Computed values

## CoCrTa2 (Fm-3m)
DFT (PBEsol) results
formation energy: -0.1 eV/atom

## AuCuBa4O4Cl2 (C2/m)
SevenNet-0 (machine-learned potential) results
formation energy: -2.2 eV/atom

## CuMn2Ge (P4/mmm)
MACE-MPA-0 (machine-learned potential) results
formation energy: 0.0 eV/atom

## AgAu2CuCs4 (Pmm2)
SCAN+rVV10 results
remark: doubtful: it includes the strain energy of another functional's geometry
formation energy: -0.1 eV/atom

## Sn3CaSrO8 (Cm)
DFT (LDA) results
remark: doubtful: it includes the strain energy of another functional's geometry
formation energy: -2.5 eV/atom

## Rh4Sb3AsSe4 (R3)
DFT (PBEsol) results
formation energy: -0.6 eV/atom

## Ta2Nb2CN3 (P3m1)
DFT (LDA) results
remark: doubtful: it includes the strain energy of another functional's geometry
formation energy: -1.2 eV/atom

## ordered Zr3Ga0.5Al0.5 (P-6m2)
N12 results
formation energy: -0.3 eV/atom

## PbSn3Mo2 (Fmm2)
DFT (r2SCAN) results
formation energy: 0.2 eV/atom

## GeIBr2 (C2/m)
r2SCAN+rVV10 results
formation energy: -0.8 eV/atom

## Na2TeF6 (P-31m)
DFT (PBEsol) results
formation energy: -2.4 eV/atom

## Ti3Ta2NbW3Al3 (Cmm2)
hybrid DFT (HSE06) results
formation energy: -0.3 eV/atom

## Ag2RbH3 (Immm)
DFT (r2SCAN) results
formation energy: 0.1 eV/atom

## ordered BaSe0.25Te0.75 (Cmmm)
DFT (LDA) results
formation energy: -1.8 eV/atom

## Mg3ZnSi4O12 (C2)
SevenNet-0 (machine-learned potential) results
formation energy: -2.7 eV/atom

## InTlFr2Cl6 (Fm-3m)
PBEsol+SOC results
formation energy: -1.5 eV/atom

## Ge4S2SeTe (Cm)
DFT (PBEsol) results
formation energy: -0.2 eV/atom

## In4Si3GeO14 (P1)
DFT (PBEsol) results
remark: doubtful: the cell isn't fully relaxed
formation energy: -2.1 eV/atom

## RuRh (P-6m2)
hybrid DFT (HSE06) results
remark: doubtful: it includes the strain energy of another functional's geometry
formation energy: 0.1 eV/atom

## Ag2CdGeSeTe3 (Cm)
DFT (r2SCAN) results
formation energy: -0.2 eV/atom

## MoAlSb (I4mm)
DFT (LDA) results
formation energy: -0.2 eV/atom

## MgCd3O4 (Cmmm)
SevenNet-l3i5 (machine-learned potential) results
formation energy: -1.4 eV/atom

## LaIrGe (P4/nmm)
DFT (r2SCAN) results
formation energy: -0.9 eV/atom

## Pt5Hf (Cmmm)
DFT (PBEsol) results
formation energy: -0.7 eV/atom

## Sb3O4Br (P4/mmm)
MACE-MPA-0 (machine-learned potential) results
formation energy: -1.3 eV/atom

## TiIrRhIn (I-4m2)
DFT (PBEsol) results
formation energy: -0.6 eV/atom

## PtBaCs2O4 (I-4m2)
AM05 results
formation energy: -1.4 eV/atom

## ordered TaSi0.5Ge0.5 (Amm2)
LAK results
formation energy: -0.1 eV/atom

## YSeF (P63mc)
DFT (r2SCAN) results
formation energy: -3.1 eV/atom

## Ba2GeSiN4 (I-4)
r2SCAN+D3(BJ) results
formation energy: -1.0 eV/atom

## SrLaAg2Sb2 (P-3m1)
OFR2 results
formation energy: -0.8 eV/atom

## VW2MoSi8 (P4/mmm)
PET-OMat-S (machine-learned potential) results
formation energy: -0.4 eV/atom